DFT (r2SCAN) gives N on O's site next to a vacancy of In in bixbyite In2O3 in Ia-3 (in its lowest form at each charge) (remark: not checked against measurements) a minimum principal component of the elastic dipole tensor, charge state +4, Fermi level at the valence band maximum (positive for expansion) of 8.5 eV, an intermediate principal double-force moment of the defect (elastic dipole, positive = expansive), charge +4, Fermi level at the top of the valence band of 14.5 eV and a highest elastic dipole principal value for the defect with charge +4, Fermi level at the top of the valence band (expansion positive) of 18.3 eV.

DD-r2SCAN predicts that Mg on Zn's site next to interstitial O in InGaZnO4 in P2/m (with its cations ordered, in its lowest form at each charge) (remark: the supercell may bias an open shell's anisotropy; not checked against measurements) has a minimum principal component of the elastic dipole tensor, charge state +1, Fermi level at the valence band maximum (positive for expansion) of 9.2 eV, an intermediate principal double-force moment of the defect (elastic dipole, positive = expansive), charge +1, Fermi level at the top of the valence band of 9.6 eV and a highest elastic dipole principal value for the defect with charge +1, Fermi level at the top of the valence band (expansion positive) of 15.0 eV.

DFT (r2SCAN) predicts that a H interstitial defect adjacent to a C-on-O substitution in ZrHfO4 in Pc, monoclinic (ordered alloy, lowest-energy configuration for each charge state) (remark: not checked against measurements) has a minimum principal component of the elastic dipole tensor, charge state -3, Fermi level at the valence band maximum (positive for expansion) of 5.5 eV, an intermediate principal double-force moment of the defect (elastic dipole, positive = expansive), charge -3, Fermi level at the top of the valence band of 18.2 eV and a highest elastic dipole principal value for the defect with charge -3, Fermi level at the top of the valence band (expansion positive) of 24.8 eV.

DD-r2SCAN gives an O-site vacancy adjacent to a Si-on-Al substitution in theta-Al2O3 (minimum-energy configuration at every charge state) (remark: not checked against measurements) a minimum principal component of the elastic dipole tensor, charge state +1, Fermi level at the valence band maximum (positive for expansion) of -10.6 eV, an intermediate principal double-force moment of the defect (elastic dipole, positive = expansive), charge +1, Fermi level at the top of the valence band of -6.3 eV and a highest elastic dipole principal value for the defect with charge +1, Fermi level at the top of the valence band (expansion positive) of 1.7 eV.

hybrid DFT (HSE06) predicts that P on Ge's site next to P on Si's site in zinc-blende SiGe in F-43m (an ordered alloy, in its lowest form at each charge) (remark: not checked against measurements) has a minimum principal component of the elastic dipole tensor for q = 0 (positive = expansive) of -7.2 eV, an intermediate eigenvalue of the elastic dipole tensor in charge state 0 (positive for lattice expansion) of -7.2 eV and a largest principal value of the elastic dipole tensor in charge state 0 (positive for lattice expansion) of 11.7 eV.

DFT (r2SCAN) predicts that Sc on Hf's site in HfO2 in Pca21 (in its lowest form at each charge) (remark: not checked against measurements) has a minimum principal component of the elastic dipole tensor, charge state -1, Fermi level at the valence band maximum (positive for expansion) of -0.8 eV, an intermediate principal double-force moment of the defect (elastic dipole, positive = expansive), charge -1, Fermi level at the top of the valence band of 2.4 eV and a highest elastic dipole principal value for the defect with charge -1, Fermi level at the top of the valence band (expansion positive) of 2.8 eV.

hybrid DFT (HSE06) predicts that a W-on-Ga substitution in β-Ga2O3 (minimum-energy configuration at every charge state) (remark: the supercell may bias an open shell's anisotropy; not checked against measurements) has a minimum principal component of the elastic dipole tensor, charge state +2, Fermi level at the valence band maximum (positive for expansion) of 3.0 eV, an intermediate principal double-force moment of the defect (elastic dipole, positive = expansive), charge +2, Fermi level at the top of the valence band of 6.4 eV and a highest elastic dipole principal value for the defect with charge +2, Fermi level at the top of the valence band (expansion positive) of 8.8 eV.

DD-r2SCAN predicts that a Mn-on-Si substitution in β-SiC (minimum-energy configuration at every charge state) (remark: not checked against measurements) has a minimum principal component of the elastic dipole tensor, charge state -1, Fermi level at the valence band maximum (positive for expansion) of 2.7 eV, an intermediate principal double-force moment of the defect (elastic dipole, positive = expansive), charge -1, Fermi level at the top of the valence band of 10.0 eV and a highest elastic dipole principal value for the defect with charge -1, Fermi level at the top of the valence band (expansion positive) of 10.0 eV.

DFT (r2SCAN) predicts that a Ti-site vacancy adjacent to a Zn-on-Ti substitution in C54-TiSi2 (at the energy minimum of the migration path) (remark: not checked against measurements) has a lowest principal value of the force dipole tensor (positive when it dilates the crystal) of -7.4 eV, an intermediate eigenvalue of the elastic dipole tensor (positive for lattice expansion) of 0.3 eV and a P_1 (elastic dipole principal values ordered P_1 ≥ P_2 ≥ P_3, positive for dilatation of the crystal) of 2.8 eV.

hybrid DFT (HSE06) gives an Au interstitial defect in 2H-AlN (at the energy minimum of the migration path) (remark: not checked against measurements) a minimum principal component of the elastic dipole tensor, charge state +1, Fermi level at the valence band maximum (positive for expansion) of 16.2 eV, an intermediate principal double-force moment of the defect (elastic dipole, positive = expansive), charge +1, Fermi level at the top of the valence band of 20.1 eV and a highest elastic dipole principal value for the defect with charge +1, Fermi level at the top of the valence band (expansion positive) of 39.6 eV.

DFT (r2SCAN) predicts that substitutional Ga adjacent to substitutional B in diamond cubic Si in Fd-3m, cubic (minimum-energy configuration at every charge state) has a minimum principal component of the elastic dipole tensor, charge state -1, Fermi level at the valence band maximum (positive for expansion) of -12.1 eV, an intermediate principal double-force moment of the defect (elastic dipole, positive = expansive), charge -1, Fermi level at the top of the valence band of -6.4 eV and a highest elastic dipole principal value for the defect with charge -1, Fermi level at the top of the valence band (expansion positive) of -6.4 eV.

DFT (r2SCAN) predicts that a H interstitial defect adjacent to substitutional N in diamond (C) (minimum-energy configuration at every charge state) has a minimum principal component of the elastic dipole tensor, charge state +1, Fermi level at the valence band maximum (positive for expansion) of 2.2 eV, an intermediate principal double-force moment of the defect (elastic dipole, positive = expansive), charge +1, Fermi level at the top of the valence band of 2.2 eV and a highest elastic dipole principal value for the defect with charge +1, Fermi level at the top of the valence band (expansion positive) of 34.9 eV.

DFT (PBEsol) predicts that a S-site vacancy adjacent to an O-on-S substitution in zinc-blende ZnS (at the energy minimum of the migration path) (remark: not checked against measurements) has a minimum principal component of the elastic dipole tensor, charge state +2, Fermi level at the valence band maximum (positive for expansion) of 0.4 eV, an intermediate principal double-force moment of the defect (elastic dipole, positive = expansive), charge +2, Fermi level at the top of the valence band of 0.7 eV and a highest elastic dipole principal value for the defect with charge +2, Fermi level at the top of the valence band (expansion positive) of 3.5 eV.

DD-r2SCAN predicts that Bi on Hf's site in HfSiO4 in I41/amd (in its lowest form at each charge) (remark: not checked against measurements) has a minimum principal component of the elastic dipole tensor, charge state +1, Fermi level at the valence band maximum (positive for expansion) of 0.5 eV, an intermediate principal double-force moment of the defect (elastic dipole, positive = expansive), charge +1, Fermi level at the top of the valence band of 0.5 eV and a highest elastic dipole principal value for the defect with charge +1, Fermi level at the top of the valence band (expansion positive) of 3.5 eV.

hybrid DFT (HSE06) predicts that In on Sn's site in rutile SnO2 in P42/mnm (in its lowest form at each charge) (remark: the supercell may bias an open shell's anisotropy; not checked against measurements) has a minimum principal component of the elastic dipole tensor, charge state +1, Fermi level at the valence band maximum (positive for expansion) of -0.3 eV, an intermediate principal double-force moment of the defect (elastic dipole, positive = expansive), charge +1, Fermi level at the top of the valence band of 10.4 eV and a highest elastic dipole principal value for the defect with charge +1, Fermi level at the top of the valence band (expansion positive) of 17.1 eV.

DFT (r2SCAN) gives Au on Ga's site in wurtzite GaN in P63mc (in its lowest form at each charge) (remark: not checked against measurements) a minimum principal component of the elastic dipole tensor, charge state -1, Fermi level at the valence band maximum (positive for expansion) of 9.4 eV, an intermediate principal double-force moment of the defect (elastic dipole, positive = expansive), charge -1, Fermi level at the top of the valence band of 11.1 eV and a highest elastic dipole principal value for the defect with charge -1, Fermi level at the top of the valence band (expansion positive) of 11.1 eV.

DFT (PBEsol) gives substitutional Pt in alpha-Ti in P6_3/mmc, hexagonal (remark: this method missed its lab check) a lowest principal value of the force dipole tensor (positive when it dilates the crystal) of -3.2 eV, an intermediate eigenvalue of the elastic dipole tensor (positive for lattice expansion) of -3.2 eV and a P_1 (elastic dipole principal values ordered P_1 ≥ P_2 ≥ P_3, positive for dilatation of the crystal) of -2.8 eV.

DFT (r2SCAN) predicts that a N-on-O substitution in rhombohedral AlLaO3 (minimum-energy configuration at every charge state) (remark: rough, as the host's stress is far from linear; the supercell may bias an open shell's anisotropy; not checked against measurements) has a minimum principal component of the elastic dipole tensor for q = 0 (positive = expansive) of -0.4 eV, an intermediate eigenvalue of the elastic dipole tensor in charge state 0 (positive for lattice expansion) of 3.7 eV and a largest principal value of the elastic dipole tensor in charge state 0 (positive for lattice expansion) of 5.6 eV.

DFT (PBEsol) predicts that interstitial Mg in monoclinic ZrO2 in P21/c (in the lowest form on its migration path) (remark: a rival form or path lies close; not checked against measurements) has a minimum principal component of the elastic dipole tensor, charge state +2, Fermi level at the valence band maximum (positive for expansion) of -2.4 eV, an intermediate principal double-force moment of the defect (elastic dipole, positive = expansive), charge +2, Fermi level at the top of the valence band of 8.7 eV and a highest elastic dipole principal value for the defect with charge +2, Fermi level at the top of the valence band (expansion positive) of 15.7 eV.

hybrid DFT (HSE06) predicts that B on Mg's site next to F on O's site in MgO in Fm-3m (in its lowest form at each charge) (remark: the supercell may bias an open shell's anisotropy; not checked against measurements) has a minimum principal component of the elastic dipole tensor, charge state +1, Fermi level at the valence band maximum (positive for expansion) of -0.6 eV, an intermediate principal double-force moment of the defect (elastic dipole, positive = expansive), charge +1, Fermi level at the top of the valence band of 1.0 eV and a highest elastic dipole principal value for the defect with charge +1, Fermi level at the top of the valence band (expansion positive) of 9.1 eV.

DFT (r2SCAN) predicts that a H interstitial defect in β-Si3N4 in P6_3/m, hexagonal (at the energy minimum of the migration path) (remark: not checked against measurements) has a minimum principal component of the elastic dipole tensor, charge state +1, Fermi level at the valence band maximum (positive for expansion) of 1.5 eV, an intermediate principal double-force moment of the defect (elastic dipole, positive = expansive), charge +1, Fermi level at the top of the valence band of 4.0 eV and a highest elastic dipole principal value for the defect with charge +1, Fermi level at the top of the valence band (expansion positive) of 4.0 eV.

RPBE gives a Cr-on-Ni substitution in orthorhombic NiSi in Pnma, orthorhombic (remark: not checked against measurements) a lowest principal value of the force dipole tensor (positive when it dilates the crystal) of -0.5 eV, an intermediate eigenvalue of the elastic dipole tensor (positive for lattice expansion) of 2.1 eV and a P_1 (elastic dipole principal values ordered P_1 ≥ P_2 ≥ P_3, positive for dilatation of the crystal) of 5.5 eV.

hybrid DFT (HSE06) predicts that a Hf interstitial defect in CuAu-I ordered GaInAs2 (alloy with ordered site occupancies, in the most stable geometry found along its diffusion pathway) (remark: a rival form or path lies close; not checked against measurements) has a minimum principal component of the elastic dipole tensor, charge state +2, Fermi level at the valence band maximum (positive for expansion) of 8.8 eV, an intermediate principal double-force moment of the defect (elastic dipole, positive = expansive), charge +2, Fermi level at the top of the valence band of 15.3 eV and a highest elastic dipole principal value for the defect with charge +2, Fermi level at the top of the valence band (expansion positive) of 17.4 eV.

hybrid DFT (HSE06) predicts that a Co-on-Si substitution in sinoite (Si2N2O) (minimum-energy configuration at every charge state) (remark: the supercell may bias an open shell's anisotropy; not checked against measurements) has a minimum principal component of the elastic dipole tensor for q = 0 (positive = expansive) of 4.2 eV, an intermediate eigenvalue of the elastic dipole tensor in charge state 0 (positive for lattice expansion) of 6.8 eV and a largest principal value of the elastic dipole tensor in charge state 0 (positive for lattice expansion) of 7.5 eV.